DFT results

According to ωB97X-D3(BJ), gaseous CH2Cl⁻ (singlet, anion of: chloromethyl radical) has a C-H distance (center to ligand) of 1.106 Å, a C-Cl distance of 1.916 Å, a Cl-C-H angle of 100 degrees and a H-C-H angle of 104 degrees. According to DFT-r2SCAN, an O atom (bonded to 2 In and 1 Ga; 2.78 Å from the defect) at interstitial H (charge +1; as a hydroxyl; nearest metals In at 2.5 Å, In at 2.7 Å, In at 2.7 Å, In at 2.9 Å and In at 3.0 Å) in a-In-Ga-O (cation ratio In:Ga = 3:1) (remark: not checked against measurements; a learned potential made the glass; includes a lasting rearrangement of the glass; without the cell's charged background, about 0.2 eV higher per unit of positive charge; with the core hole its sign may differ) has an initial-state O 1s binding-energy shift (relative to its element's mean in the defect-free film) of -0.59 eV and an initial-state O 1s binding-energy shift (relative to the same atom without the defect) of 0.14 eV. At the PBEsol + non-self-consistent spin-orbit coupling on rescaled r2SCAN geometries level, RuAl intermetallic in Pm3̄m (remark: not checked against measurements) shows a bulk ballistic conductance per area at 300 K (along [001]) of 1.26 ×10¹⁵ S/m². According to rev-vdW-DF2, splitting of chemisorbed SiFCH₃ into adsorbed SiCH₃ and a fluorine adatom on Si-terminated CoSi₂(111) has a Si-F distance in the transition state (breaking bond) of 2.37 Å, a magnitude of the transition state's imaginary frequency (rigid slab) of 124 cm-1, a net Bader charge on the adsorbate in the transition state of -0.34 e and a zero-point correction to the forward barrier of -0.03 eV. At the r2SCAN ΔSCF on r2SCAN+rVV10 geometries level, a surface O atom (bonded to H and 3 Cu; 0.1 Å below the adsorbate-free surface's top heavy atom) beside reacted HCl (split into Cl (on Cu) and H (on O)) on bare Cu2O(111) (coverage 0.81 per nm²) (remark: its lab check passed, but had no case like this; another termination may be more stable; the surface is metastable, as it has a lower form; includes a rearrangement of the slab; other products may be lower) shows a core-level O 1s binding energy (from the vacuum level of the adsorbate-free surface, calibrated to one measured line) of 537.93 eV, a core-level O 1s binding-energy shift (relative to the substrate's own line) of 2.20 eV, an initial-state part of the O 1s shift (relative to the substrate's own line) of 1.05 eV and a final-state (screening) part of the O 1s shift (relative to the substrate's own line) of 1.15 eV. At the scalar-relativistic Hartree-Fock level, an isolated pair of neutral Ar and Zr atoms (lowest electronic state found, relative to the separate atoms) (remark: not checked against measurements) shows an interaction energy (1.2 Å apart) of 65.27 eV, an interaction energy (1.3 Å apart) of 45.97 eV, an interaction energy (1.4 Å apart) of 32.64 eV, an interaction energy (1.5 Å apart) of 23.35 eV, an interaction energy (1.6 Å apart) of 16.69 eV and an interaction energy (1.8 Å apart) of 8.461 eV. According to optB88-vdW//r2SCAN+rVV10, the reaction TiCl4 → TiCl3* + Cl* on bare Ru(0001) (1.01 nm² cell) (remark: r2SCAN+rVV10 missed its lab check on barriers; a higher saddle may lie on the way; other bonds change too) has an activation barrier (from the adsorbed state) of 0.22 eV and a transition-state energy (relative to the separated reactants) of -2.67 eV. According to ωB97M-V/C-PCM//B3LYP-D4, Ge–Sn bond cleavage in Ge(OH)₃-SnH₃ (a cluster model of GeSn) by OH⁻ in aqueous solution (3 additional explicit H₂O, etchant at 1 mol L⁻¹, associative reaction path) (remark: this method missed its lab check; the change with temperature is unreliable) has a log10 of the Eyring rate per bond in s⁻¹ (80 °C, 1 mol/L of etchant) of 2.8. According to r2SCAN+rVV10, the band of the Al-N stretch of NH bonded to Al and Hf (mixed with the motion of the slab's own bonds; one mode per cell) at the reacting site after the step N-H* + Hf(NEtMe)4 → N-Hf(NEtMe)3* + HNEtMe on AlN(101̄0) passivated with one NH₂ group on every outermost Al and one H atom on every outermost N (simulation cell of 0.9 nm²) (remark: the product may have lower forms) has a mean length of the stretching bonds of 1.815 Å. According to HSE06 on r2SCAN geometries, a Ga atom (bonded to 5 O; 3.72 Å from the defect) at an O vacancy holding one H (charge -1; as H on metal; the missing O was bonded to 3 Ga; nearest metals Ga at 2.1 Å, Ga at 2.2 Å, Ga at 2.3 Å, Ga at 3.1 Å and Ga at 3.7 Å) in a-In-Ga-O (cation ratio In:Ga = 1:5) (remark: such values missed their lab check; a learned potential made the glass; metals trap two of the electrons, and in HSE06 such forms are almost never as stable as charge +1; includes a lasting rearrangement of the glass) has a quadrupole coupling C_Q of ⁷¹Ga of -19.1 MHz. At the r2SCAN on r2SCAN+rVV10 geometries level, the reaction B-N + NH3 → B-NH2 + H-N of one molecule with one B-N bond in amorphous SiBCN containing 8 atomic percent hydrogen (modeled as Si₂₈B₂₄N₅₄C₈H₁₀) (for a typical B–N bond of 1.45 Å, with 2 N and 1 C neighbors on the attacked B and 1 B and 2 Si on the leaving N, whose other bonds make angles of 104° and 116° with this bond) (remark: the same calculation in r2SCAN+rVV10 missed its lab check on reaction energies; the glass is a bond-switching model; other bonds change too; this glass's gap and easiest reactions may be those of defects; the attacked bond doesn't fully break) shows a reaction energy (from the free gas and the empty glass, negative if favourable) of 0.48 eV. At the r2SCAN+rVV10 level, polar orthorhombic (Pca21) Hf0.5Zr0.5O2 with Ti on 6.25% of the cation sites ((111) film at -1% biaxial strain, one quasi-random Hf15Zr15Ti2O64 cell, uniform polarization reversal with the polar and spacer layers swapping roles) (remark: not checked against measurements) shows an energy of the reversed state relative to the start, with the dopants left in place of -0.1 meV per formula unit, a spontaneous polarization (half the charge switched along c) of 56.3 μC/cm² and a spontaneous polarization (normal to the film) of 33.2 μC/cm².